First-principles data

* Si(100)-(2×1) surface with all dimers doubly occupied by Cl (one per dimer atom), one impact of a neutral 50 eV Kr atom, perpendicular incidence, path 1.91 Å from one Si lying 1.2 Å below the top and 0.14 Å from a second Si lying 2.5 Å below the top, slab temperature 0 K: r2SCAN molecular dynamics (remark: one trajectory, not a mean) minimum projectile–Cl separation during the impact 2.64 Å, minimum projectile–Si separation during the impact 1.63 Å, peak recoil kinetic energy of any single Si atom in the slab 25.80 eV, peak recoil kinetic energy of any single Cl atom in the slab 0.43 eV